DFT results

When the (11-20) surface of HfZr3Sb2P2 [P3m1] (3.8 Å film) is calculated with DFT (r2SCAN) (remark: doubtful), the electronic density of states near the Fermi level (within about 0.2 eV) is 0.482 states/eV per atom.
We ran SOGGA on the (010) surface of La6GeSe5 [C2/m] (19.3 Å film) and found that its electronic density of states near the Fermi level (within about 0.2 eV) is 0.513 states/eV per atom.
When Au₅Cu₄ (001) [I4/mmm] (7.3 Å thick) is calculated with DFT (r2SCAN) (remark: doubtful), the electronic density of states near the Fermi level (within about 0.2 eV) is 0.248 states/eV per atom.
When NbMo₂SSe₅ [Cm] is calculated with BEEF-vdW, the electronic density of states near the Fermi level (within about 0.2 eV) is 0.382 states/eV per atom.
When Rb₂AcOsO₆ [Fm3̄m] is calculated with DFT (r2SCAN), the electronic density of states near the Fermi level (within about 0.2 eV) is 0.510 states/eV per atom.
When titanium monosilicide (100) [Cmmm] (5.4 Å thick) is calculated with HSEsol, the electronic density of states near the Fermi level (within about 0.2 eV) is 0.430 states/eV per atom.
When a thin (110)-oriented layer of Y₄PtIn₃ (ca. 10 Å thick, in the ordered crystal's own setting, outermost Y sites occupied by Lu) is calculated with DFT (r2SCAN), the electronic density of states near the Fermi level (within about 0.2 eV) is 0.650 states/eV per atom.
We ran v2-sregTM on BaGa (100) [I4/mmm] (14.6 Å thick) and found that its electronic density of states near the Fermi level (within about 0.2 eV) is 1.021 states/eV per atom.
When TiTa₂NbMo₄ [R3̄m] is calculated with r²SCAN+SOC, the electronic density of states near the Fermi level (within about 0.2 eV) is 0.964 states/eV per atom.
When the (001) surface of ZrPdSb [Pnma] (15.8 Å film) is calculated with HISS, the electronic density of states near the Fermi level (within about 0.2 eV) is 0.400 states/eV per atom.
We ran hybrid DFT (HSE06) on a thin (110)-oriented layer of VIr₈ (around 11 Å thick, {100} surface in the parent cubic setting) and found that its electronic density of states near the Fermi level (within about 0.2 eV) is 0.825 states/eV per atom.
We ran SOGGA on Zr₃Pt₂AuAl₃ (101̄0) [P6̄2m] (17.7 Å thick) and found that its electronic density of states near the Fermi level (within about 0.2 eV) is 0.582 states/eV per atom.
We ran r²SCAN+SOC on the (0001) surface of TaW2Mo2 [R-3m] (13.7 Å film) and found that its electronic density of states near the Fermi level (within about 0.2 eV) is 0.671 states/eV per atom.
We ran DFT-PBEsol on Au₂Cu (100) [Pnma] (8.3 Å thick) and found that its electronic density of states near the Fermi level (within about 0.2 eV) is 0.344 states/eV per atom.
We ran r²SCAN+rVV10 on the (101) surface of V5MnRu4 [P4/mmm] (11.5 Å film) and found that its electronic density of states near the Fermi level (within about 0.2 eV) is 0.776 states/eV per atom.
When LaYBi₂ (112̄0) [R3̄m] (9.1 Å thick) is calculated with DFT (LDA), the electronic density of states near the Fermi level (within about 0.2 eV) is 0.273 states/eV per atom.
We ran DFT (LDA) on the (100) surface of LuCo2Ge2 [I4/mmm] (3.9 Å film) and found that its electronic density of states near the Fermi level (within about 0.2 eV) is 1.030 states/eV per atom.
When CaNiAl (010) [Pbcm] (15.0 Å thick) is calculated with DFT-PBEsol, the electronic density of states near the Fermi level (within about 0.2 eV) is 0.569 states/eV per atom.
We ran r²SCAN+SOC on YbPb [P4/mmm] (remark: doubtful) and found that its electronic density of states near the Fermi level (within about 0.2 eV) is 3.519 states/eV per atom and its mean carrier speed at the Fermi energy is 1.053 10⁵ m/s.
When MgRuO₄ (001) [P2/c] (10.1 Å thick) is calculated with DFT-PBEsol, the electronic density of states near the Fermi level (within about 0.2 eV) is 0.682 states/eV per atom.
When NbSn (001) [Cmcm] (11.1 Å thick) is calculated with r²SCAN+D3(BJ), the electronic density of states near the Fermi level (within about 0.2 eV) is 0.510 states/eV per atom.
We ran vdW-DF2 on TaRu₂Fe (110) [Fm3̄m] (8.6 Å thick) and found that its electronic density of states near the Fermi level (within about 0.2 eV) is 1.021 states/eV per atom, its near-E_F spin polarization is -18.28 % and its maximum local spin moment is 3.016 Bohr magnetons.
We ran DFT (r2SCAN) on silver(I) fluoride (101̄0) [P6₃/mmc] (13.2 Å thick) and found that its electronic density of states near the Fermi level (within about 0.2 eV) is 0.083 states/eV per atom.
We ran hybrid DFT (HSE06) on IrAl₃ (100) [Pnma] (10.6 Å thick) and found that its electronic density of states near the Fermi level (within about 0.2 eV) is 0.348 states/eV per atom.